Calculated properties

## trigonal CuScS2(11-20) on tetragonal LaCuOS(001)
r²SCAN+rVV10 with HSE06 band edges results
valence offset (film less substrate): -0.07 eV
conduction offset (film less substrate): -1.08 eV

## monoclinic TaON(11-1) on cubic MgSe2(100)
r²SCAN+rVV10 with HSE06 band edges results
valence offset (film less substrate): -1.75 eV
conduction offset (film less substrate): -1.33 eV

## tetragonal PdSe(001) on cubic InP(100)
r²SCAN+rVV10 with HSE06 band edges results
valence offset (film less substrate): -0.04 eV
conduction offset (film less substrate): -0.52 eV

## cubic LaP(100) on rhombohedral RbSmO2(0001)
r²SCAN+rVV10 with HSE06 band edges results
remark: 4f levels left out
valence offset (film less substrate): 0.17 eV
conduction offset (film less substrate): -4.64 eV

## TiO2(110) [P42/mnm] on rhombohedral RbLaO2(10-14)
r²SCAN+rVV10 with HSE06 band edges results
valence offset (film less substrate): -0.78 eV
conduction offset (film less substrate): -2.15 eV

## cubic CaS(100) on tetragonal In2S3(001)
r²SCAN+rVV10 with HSE06 band edges results
valence offset (film less substrate): 0.23 eV
conduction offset (film less substrate): 1.70 eV

## tetragonal CuInSe2(110) on cubic SiGe(110)
r²SCAN+rVV10 with dielectric-dependent hybrid r²SCAN band edges results
remark: not checked against measurements
valence offset (film less substrate): -0.63 eV
conduction offset (film less substrate): -0.87 eV

## tetragonal ZnSnAs2(110) on tetragonal AgInSe2(110)
HSE results
remark: not checked against measurements
valence offset (film less substrate): 0.57 eV
conduction offset (film less substrate): 0.34 eV